Calculated properties

When ZnSnO2 in P4/nmm is calculated with PBE+D3(BJ), the hole effective mass (harmonic mean over directions) is 0.656 m0. We ran WC on B4AlSbAs4 in No. 8 (applied [010]–[001] shear of +1.5%) and found that its hole effective mass (harmonic mean over directions) is 0.240 m0. When TiSiO4 in Cmmm is calculated with DFT-r2SCAN, the hole effective mass (harmonic mean over directions) is 1.729 m0. When GaN (+1% strain applied along the [11-20] axis) is calculated with DFT (LDA), the hole effective mass (harmonic mean over directions) is 0.424 m0. As measured, unstrained GaN (wurtzite, P63mc) has a hole mass of 0.8 m_e (approximate).